Calculated properties

The point defect Ga_Se^{×} (site 2 of 2) in trigonal Ga2SeS (P3m1) (pure-element reservoirs, 32-atom supercell) was studied in PBE+D4 (remark: doubtful: it includes the strain energy of another functional's geometry), where its formation energy E_f equals 3.1 eV. Within DFT (r2SCAN), a free-standing 2D crystal of Ge2TeSSe2 is found to have a WF of 5.5 eV. rhombohedral GaAlNAs (R3m) was studied in DFT (r2SCAN), where its enthalpy of formation equals -0.4 eV/atom. A (11-20)-oriented surface of rhombohedral NaCrSe2 (sodium chromium selenide) (R-3m) (3.7 Å thick film) was studied in DFT (PBEsol), where its mean nearest-neighbor separation equals 2.519 angstrom, its slab thickness between the outermost nuclei equals 2.164 angstrom and its shortest interatomic contact equals 2.391 angstrom. Within DFT (PBE), the point defect V_Cd^{×} in orthorhombic ScCdInO4 (scandium cadmium indium oxide) (Imma) (28-atom simulation cell) is found to have a mean outward NN displacement Δr around the defect of 0.133 angstrom and a largest displacement magnitude among host-lattice atoms of 0.161 angstrom. hexagonal ZrMo2N3 (zirconium molybdenum nitride) (P6_322) was studied in PET-OMAD-S (machine-learned potential), where its cell volume per atom equals 11 Å3/atom. The point defect Cd_Te^{×} (site 2 of 4) in monoclinic CdSnTe2 (cadmium tin telluride) (P2/m) (24-atom simulation cell) was studied in DFT (PBE), where its density of states N(E) averaged over approximately EF ± 0.4 eV equals 0.285 states/eV per atom. Within DFT (PBEsol), MgSnAs2 (R3m) is found to have an a-axis length of 4.290 angstrom and a lattice parameter c of 20.76 angstrom. Within MACE-MPA-0 (machine-learned potential), diamond-cubic Ge (Fd-3m) is found to have a bulk modulus B of 73 GPa. Experimentally, it has a bulk modulus of 75 GPa (4-coordinated). The point defect Ga_Si (site 2 of 4) in monoclinic PtPdSi2 (platinum palladium silicide) (Cc) (12.5% Ga doping) was studied in SCAN, where its density of states N(E) averaged over approximately EF ± 0.4 eV equals 0.235 states/eV per atom. Within DFT (PBEsol), the point defect V_O^{×} (2-fold site) in orthorhombic CuTaO3 (copper tantalum oxide) (Cmcm) (pure-element reservoirs, 30-atom supercell) (remark: doubtful: it includes the strain energy of another functional's geometry) is found to have a formation energy E_f of 5.5 eV. The point defect P_Se (site 2 of 2) in trigonal Sn2S3Se (P3m1) (16.7% P doping) was studied in LAK (remark: doubtful: the moment doesn't fit the electron count, so bands are partly filled on this k-mesh), where its M_tot per cell equals 0.750 Bohr magnetons and its largest local spin magnetic moment μ_spin equals 0.143 Bohr magnetons.